Calculations on Y3Ga5ZrO14 [P321] with r2SCAN yield an energy offset between the first and second valence bands of 0.00 eV.

Calculations on Ca6EuO(PO4)4 [R-3m] with r2SCAN yield a mean atomic volume of 12.8 Å³ per atom.

With r2SCAN+U, we obtain for TlNiTcF6 [Imma] a NN Ni–F separation of 1.96 Å, a NN Tc–F separation of 2.00 Å and a NN Tl–F separation of 2.70 Å.

Calculations on PuWB3 [P21/m] with r2SCAN yield a dNN(B–B) of 1.80 Å, a NN W–B separation of 2.30 Å and a NN Pu–B separation of 2.66 Å.

With r2SCAN, we obtain for La3Ni4Al2 [C2/m] an unscreened Drude plasma energy of 2.92 eV, a minimum Drude plasma frequency over polarization directions of 2.48 eV, a lowest volume plasmon energy Ep of 12.39 eV, a −ε1/ε2 at 633 nm of 0.16, a solar absorptance of an opaque sample of 40 % and a daylight transmittance of a 10 nm film of 25 %.

With r2SCAN, we obtain for RuPdCuGe [F-43m] a NN Pd–Cu separation of 2.59 Å, a NN Ru–Cu separation of 2.59 Å and a NN Ru–Ge separation of 2.59 Å.

With HSE06, we obtain for alforsite (Ba5(PO4)3Cl) a computed smallest direct gap of 6.90 eV and a computed band gap with SOC of 6.84 eV.

Calculations on Sc5Si2Bi2 [Cmce] with r2SCAN yield a PDOS(EF) of scandium 3d orbitals per eV per atom of Sc of 0.90, a PDOS(EF) of silicon 3p orbitals per eV per atom of Si of 0.054, a PDOS(EF) of bismuth 6s orbitals per eV per atom of Bi of 0.005 and a PDOS(EF) of bismuth 6p orbitals per eV per atom of Bi of 0.058.

Calculations on ScCu5In7 [Imm2] with r2SCAN yield a NN Cu–In separation of 2.66 Å, a dNN(Cu–Cu) of 2.68 Å and a NN Sc–In separation of 3.07 Å.

Calculations on CaY4Bi5 [Immm] with r2SCAN+rVV10 yield a number of electrons in occupied 4d states per Y atom of 1.9, a number of electrons in occupied 6s states per Bi atom of 1.7, an occupied Bi 6s band center relative to the Fermi level of -10.19 eV, a number of electrons in occupied 6p states per Bi atom of 4.0 and an occupied Bi 6p band center relative to the Fermi level of -1.61 eV.

With r2SCAN+rVV10, we obtain for Rb2AgLuCl6 [Fm-3m] an energy offset between the first and second valence bands of 0.00 eV.

Calculations on NpSe2I2 [C2/m] with r2SCAN+rVV10 yield an electron effective mass at 11° from [101] of 8.7 m0, an electron mass parallel to the b-axis of 12 m0 and an electron effective mass at 11° from [10−1] of 18 m0.